{"compound": "cubic NbFeSn", "space_group": "F4̄3m, No. 216", "method": "r2SCAN meta-GGA", "remark": "metallic, and in good metals electrons carry most of the heat", "bulk over shear modulus": 1.77, "longitudinal sound speed [km/s]": 5.32, "transverse sound speed [km/s]": 3.02, "mean sound speed [km/s]": 3.36, "Debye temperature [K]": 380, "minimum lattice thermal conductivity [W/(m K)]": 0.91}
{"compound": "Sr2ScAu4Ga3", "space_group": "P-4m2", "method": "r2SCAN meta-GGA", "wavelength (dip in reflectance) [nm]": 550, "reflectance (dip in reflectance) [%]": 58}
{"compound": "monoclinic GaPO₄·H₂O", "space_group": "C2/c, No. 15", "method": "r2SCAN meta-GGA", "field gradient Vzz (Ga) [×10²¹ V/m²]": 11.1, "field gradient's asymmetry (Ga)": 0.29, "quadrupole coupling size (Ga) [MHz]": 45.9, "highest NQR line (Ga) [MHz]": 23.3, "field gradient Vzz (H) [×10²¹ V/m²]": 2.32, "field gradient's asymmetry (H)": 0.06}
{"compound": "tetragonal CaRh₂Ge₂", "space_group": "P4/nmm, No. 129", "method": "r2SCAN meta-GGA", "volume [Å³/atom]": 18}
{"compound": "KNpO2(NO3)3", "space_group": "C2/c", "method": "r2SCAN+U", "volume [Å³/atom]": 14}
{"compound": "tetragonal RbGa₂Bi₂", "space_group": "I4/mmm, No. 139", "method": "r2SCAN+rVV10", "mean Bader basin volume (Rb) [Å³]": 31.2, "mean Bader basin volume (Ga) [Å³]": 22.8, "mean Bader basin volume (Bi) [Å³]": 43.6}
{"compound": "monoclinic LaMnInSe₃", "space_group": "P2₁/m, No. 11", "method": "r2SCAN meta-GGA", "mean field temperature [K]": 536, "Curie Weiss temperature [K]": -820, "fastest magnon speed [km/s]": 14, "slowest magnon speed [km/s]": 5.4}
{"compound": "YAgGa", "space_group": "C2/m", "method": "r2SCAN meta-GGA", "reflectance (450 nm) [%]": 41, "reflectance (550 nm) [%]": 48, "reflectance (633 nm) [%]": 53, "reflectance (650 nm) [%]": 55}